| formula | space group | case | method | remark | result |
|---|---|---|---|---|---|
| MgMn$_2$O$_8$ | P$\bar{3}$m1 | isolated sheet, thickness 1 layer | rVV10 | - | harmonic average of the effective mass of holes over crystal directions 2.042 m_e |
| TaNbNi | Fddd | (010)-oriented surface, 4.2-Å-thick slab | HSE06 | - | electron work function 4.04 eV |
| Pt$_3$Cu$_4$ | C2/m | (100)-oriented surface, 5.2-Å-thick slab | HSE06 | - | electron work function 4.70 eV |
| Nb$_2$Ru$_6$B | Fm$\bar{3}$m | - | optB86b-vdW | - | DOS near E$_F$ (about ±0.4 eV) 0.734 states/eV per atom |
| MgZn$_2$S$_2$Se | Imm2 | (100)-oriented surface, 7.8-Å-thick slab | PET-OMat-S (machine-learned potential) | - | surface energy per unit area 0.38 J m⁻² |
| SrAuIn | Pnma | (010)-oriented surface, 7.1-Å-thick slab | LDA | - | DOS near E$_F$ (about ±0.2 eV) 0.760 states/eV per atom |
| Ag$_5$Al$_7$ | Pm | neutral C interstitial, 24-atom supercell | vdW-DF3-opt2 | - | DOS near E$_F$ (about ±0.4 eV) 0.302 states/eV per atom |
| CaWO4 | I41/a | Sb substituting for W, 25% Sb | PBEsol | - | net μ$_{spin}$ per cell 1 μ_B; highest spin moment of any atom 0.127 μ_B |
| rhombohedral Cs$_4$PbBr$_6$ | - | Cu replacing Pb, 1/4 substitution | PBEsol+D3 | - | net μ$_{spin}$ per cell 1 μ_B; highest spin moment of any atom 0.402 μ_B |
| ordered Ba$_{0.75}$Sr$_{0.25}$SbH | P1 | - | PET-OMat-S (machine-learned potential) | - | Hill shear modulus 14.09 GPa; Hill Young's modulus E$_H$ 36.09 GPa; highest zone-center phonon frequency of the computed cell 3776 cm⁻¹; VRH Poisson's ratio 0.281; longitudinal wave velocity of the polycrystalline aggregate 3.103 km s⁻¹; S-wave velocity of the polycrystalline material 1.714 km s⁻¹ |
| CdZn3Se3Te | R3m | - | r2SCAN+D4 | - | theoretical largest gap near E$_F$ 1.338 eV; theoretical ε(lowest unoccupied) − ε(highest occupied) 1.338 eV |
| TiW | Pmmn | neutral Ti-on-W antisite (next to 12 Ti and 2 W), 32-atom cell, Ti-rich | PET-OMat-S (machine-learned potential) | - | formation enthalpy 0.31 eV |
| BaNiO3 | P63mc | Be substituting for Ni, 1 in 6 | SOGGA | doubtful: it includes the strain energy of another functional's geometry | ΔE$_{sub}$ -0.59 eV |
| Ag2S3 | Fdd2 | (100) surface, 9.0 Å film | LDA | - | ionisation energy 5.71 eV |
| HNiOCl | R3m | (010)-oriented surface, 6.5-Å-thick slab | HISS | - | ionisation energy 8.23 eV |
| TiNbCo6 | Fm-3m | neutral Co vacancy, 32-atom cell | r2SCAN | - | DOS near E$_F$ (about ±0.4 eV) 0.728 states/eV per atom; spin polarization around the Fermi energy -77.33 %; net μ$_{spin}$ per cell 17.78 μ_B; highest spin moment of any atom 1.511 μ_B |
| CuNi$_5$Sb$_2$ | I4/mmm | - | LDA | - | theoretical bandgap energy 0.00 eV |
| MnHfF$_6$ | Fm$\bar{3}$m | neutral Mn vacancy, 32-atom host supercell, chemical potentials taken from the elemental phases | PBEsol | - | formation enthalpy 5.38 eV |
| Au$_2$Ag$_7$PdSn$_2$ | Cm | - | r2SCAN | doubtful: it includes the strain energy of another functional's geometry | alloy formation enthalpy from the Amm2 parent compounds AuAg$_4$Sn and AuPd$_4$Sn -19.48 meV atom⁻¹ |
| LaInO$_3$ | Imma | - | mTASK | - | theoretical bandgap energy 4.30 eV |
| SrO$_2$ | C2/c | (010)-oriented surface, 3.8-Å-thick slab | r2SCAN+rVV10 | - | ionisation energy 4.70 eV |
| SrRh$_2$Sn$_2$ | I4/mmm | (100)-oriented surface, 8.8-Å-thick slab | r2SCAN | - | surface energy per unit area 1.14 J m⁻² |
| In$_4$Al$_3$As$_4$Sb$_3$ | R3m | - | HSE06 | - | theoretical ε(lowest unoccupied) − ε(highest occupied) 0.051 eV |
| InGa$_5$N$_5$Sb | P3m1 | - | PBEsol | - | DOS near E$_F$ (about ±0.4 eV) 0.110 states/eV per atom |
| Zr$_4$IrGa | I422 | (100)-oriented surface, 13.2-Å-thick slab | r2SCAN-L | - | electron work function 3.27 eV |
| Cd$_5$HgSSe$_5$ | R3 | Mg replacing Cd (site 2 of 3), 1/10 substitution | r2SCAN | - | lattice parameter a 7.451 Å; cell parameter along the c axis 21.06 Å; average distance from the impurity site to the 4 nearest atoms 2.561 Å; relative variation of the volume per atom -0.795 % |
| InAlGaP$_3$ | Cm | - | PET-OMAD-S (machine-learned potential) | - | bulk modulus B 68 GPa |
| Ga$_2$AlAsSb$_2$ | Pm | Mg replacing Ga (site 1 of 4), 1/8 substitution | PBEsol | - | ΔE$_{sub}$ 0.54 eV |
| Cs$_2$VF$_4$ | I4/mmm | (100)-oriented surface, 6.3-Å-thick slab | r2SCAN | not the ground state | surface energy per unit area 0.44 J m⁻² |
| Rh$_2$Pt$_7$ | P$\bar{3}$1m | neutral Rh vacancy, Rh-rich environment, 27 atoms per supercell | r2SCAN+D3(BJ)-ATM | - | formation enthalpy 0.94 eV |
| SrSiV$_2$O$_8$ | P$\bar{3}$ | (11$\bar{2}$0)-oriented surface, 7.9-Å-thick slab | HSE06 | doubtful: it includes the strain energy of another functional's geometry | surface energy per unit area 2.65 J m⁻² |
| V$_6$IrGe | Pm$\bar{3}$ | neutral antisite vanadium on the Ge sublattice, 32-atom host supercell, chemical potentials taken from the elemental phases | r2SCAN+SOC | - | formation enthalpy 0.87 eV |